Formula	Space group	Case	Theory	Remark	Result
ZnCu₂AsS₄	No. 121	-	HSE06	-	N(E) within ~0.4 eV of EF 0.253 states/eV per atom
Sc₄GaC₂Bi	No. 187	-	HSE06	-	N(E) within ~0.2 eV of EF 0.209 states/eV per atom
Pb2CdSeTe2	C2/m	-	PBEsol	-	volume 30 Å3/atom
PbSnS2	P-1	neutral Pb vacancy, 32-atom cell, from the pure elements	vdW-DF-cx	doubtful: it includes the strain energy of another functional's geometry	energy of formation 2.2 eV
(100) Cu₅Co₂ surface	No. 12	4.1 Å thick film	HSE06	doubtful: the cells may be in different spin or electronic states, so their differences needn't come from the stated change	net magnetic moment μ 0.6 μB per atom
(101) Zn₄PdPt₅ surface	No. 123	11.1 Å thick film	BEEF-vdW	doubtful: it includes the strain energy of another functional's geometry	surface energy per unit area 1.6 J/m²
HfW2O8	P-3m1	sheet, 2 layers	r²SCAN+D3(BJ)	-	cleaving energy 0.6 J/m²
Cr₂CuO₄	No. 227	neutral H at an interstitial site, 28-atom host supercell, chemical potentials taken from the elemental phases	LDA	doubtful: it includes the strain energy of another functional's geometry	energy of formation -0.2 eV
AlTi₈S₉	No. 9	middle pair	r2SCAN	-	minimum Al–Al separation 4.593 Å
ScY₃O₆	No. 148	substitutional As impurity at the Sc site (site 1 of 2), site fraction 1/4	HSE06	-	unit-cell edge length a 9.439 Å; c 10.95 Å; average distance from the impurity site to the 6 nearest atoms 2.135 Å; relative change in volume per atom 0.361 %
CaCsHF₂	No. 123	substitutional Na impurity at the Ca site, site fraction 1/6	r²SCAN+rVV10	-	theoretical largest gap near EF 4.917 eV; theoretical E_gap (HOMO-LUMO) 0.000 eV
Bi₂Ni₃Se₂	No. 199	substitutional Te impurity at the Se site, site fraction 1/8	HSE06	doubtful: it includes the strain energy of another functional's geometry	substitution energy E_sub 0.7 eV
(110) β-cristobalite-type GeO₂ surface	No. 122	5.4 Å thick film	SCAN	-	electron affinity (EA) 5.5 eV
ZnPd₃O₆	No. 65	-	r²SCAN50	-	theoretical largest gap near EF 3.963 eV; theoretical E_gap (HOMO-LUMO) 3.963 eV
ReMo₃TaS₁₀	No. 8	-	rVV10	-	bulk modulus B0 56 GPa
(11-20) ReCsF₆ surface	No. 148	12.1 Å thick film	PBEsol	-	⟨dNN⟩ 2.036 Å; slab thickness d between the centres of the outermost atoms 10.81 Å; shortest interatomic contact 1.865 Å
(100) MgC₂ surface	No. 136	3.9 Å thick film	r²SCAN+rVV10	-	electron affinity (EA) 3.2 eV
HgCd₄SeTe₄	No. 8	-	r2SCAN	-	harmonic average of the effective mass of holes over crystal directions 0.129 m0
(100) AuPt₂ surface	No. 139	4.2 Å thick film	r2SCAN	-	workfunction 5.1 eV
MgBaSi	No. 62	neutral Mg-on-Ba antisite, supercell of 24 atoms	B3PW91	-	theoretical largest gap near EF 0.539 eV; theoretical E_gap (HOMO-LUMO) 0.539 eV
BaIrRhO6	P312	neutral Rh interstitial, 27-atom cell	r2SCAN	-	largest displacement magnitude among host-lattice atoms 0.340 Å
Ga2O3	R3m	Si substituting for Ga (5-fold site), 1 in 14	LAK	doubtful: it includes the strain energy of another functional's geometry	substitution energy E_sub -0.3 eV
SrBaTe₂	No. 123	neutral Sr-on-Ba antisite, supercell of 32 atoms	r2SCAN	-	mean radial displacement of the defect's first coordination shell (positive outward) -0.067 Å; largest displacement magnitude among host-lattice atoms 0.068 Å
(010) CdAg₂SiS₃Te surface	No. 8	15.7 Å thick film	PET-OMat-S (machine-learned potential)	-	surface energy per unit area 0.2 J/m²
Au8In	C2/m	-	BLYP	-	N(E) within ~0.4 eV of EF 0.292 states/eV per atom
Co₂Sc₅As	No. 69	-	r2SCAN	-	unit-cell edge length a 9.449 Å; b lattice parameter 9.452 Å; c 13.27 Å
Sc2AsS	R-3m	-	PBEsol	-	enthalpy of formation -1.7 eV per atom
PdIrNb₂Si₂	No. 26	substitutional As impurity at the Si site (site 1 of 2), site fraction 1/8	r²SCAN+SOC	-	N(E) within ~0.4 eV of EF 0.498 states/eV per atom
(001) Zn₄Rh₂Mg₃ surface	No. 12	7.7 Å thick film	r²SCAN+SOC	-	N(E) within ~0.2 eV of EF 0.394 states/eV per atom
TiCsSeS₂	No. 2	-	r2SCAN	-	enthalpy of formation -1.5 eV per atom
Ga₂BP₃	No. 156	-	DD-RSH-CAM	-	theoretical largest gap near EF 1.690 eV; theoretical E_gap (HOMO-LUMO) 1.690 eV
ZnCdMgSe₂S	No. 5	-	PBEsol	-	mass density 4.466 g/cm^3; ⟨dNN⟩ 2.451 Å; unit-cell edge length a 5.780 Å; b lattice parameter 17.48 Å; c 5.773 Å; β (conventional cell) 90.11 °